DFT results

| crystal | space group | system | theory | remark | ¹⁷⁷Hf Fermi contact hyperfine interaction [MHz] | ¹⁷⁷Hf dipolar HFC A_dip (A∥ = A_iso + 2A_dip) [MHz] |
|---|---|---|---|---|---|---|
| ordered Hf₀.₅Zr₀.₅O₂ | Pc, no. 7 | Pt_Hf, polar orthorhombic phase, Hf and Zr in alternate (001) planes, charge +1, spin 1/2, about C1 symmetry, nucleus: Hf with 7 O at 2.01 to 2.43 Å, 2.43 Å from the atom with the most spin | DD-PBE0 on HSE06 geometries | hardly checked against measurements for such a metal; the isotropic part lacks core polarization | -5.01 | -0.23 |
| monoclinic HfO2 | P21/c | Se on O's site, charge -1, spin 1/2, on the O site with 3 Hf at a mean 2.08 Å, about C1 symmetry, nucleus: Hf with 7 O at 2.05 to 2.27 Å, 3.09 Å from the atom with the most spin | HSE06 | hardly checked against measurements for such a metal; the orbital term is left out, and may be large; the isotropic part lacks core polarization | -22.2 | 5.99 |
| zircon-type HfSiO₄ | - | P_Si-Al_Si pair, charge +1, spin 1/2, about Cs symmetry, nucleus: Hf with 8 O at 2.06 to 2.29 Å, 2.2 Å from the atom with the most spin | DD-PBE0 on HSE06 geometries | the isotropic part lacks core polarization | -14.2 | -0.85 |
| A-La₂O₃ | - | Hf_La-Hf_La pair, charge +1, spin 1/2, about C1 symmetry, nucleus: Hf with 5 O at 2.02 to 2.12 Å, part of the defect and with the most spin | HSE06 | this charge is never the stable one; the isotropic part lacks core polarization | 11.4 | 5.33 |